Simulation summary

Within HSE06, Ag$_{2}$Cu$_{4}$AsPS$_{8}$ (No. 6) is found to have a computed energy band gap of 1.89 eV.
Al substituting for Si in YRh4Si2 (P42/mnm) (1 in 8) was studied in r2SCAN, where its substitutional energy equals 0.67 eV.